{"formula": "RhNiAl₂", "sg": "No. 123", "xc": "GGA-PBE", "volume per atom [Å³ per atom]": 12.9}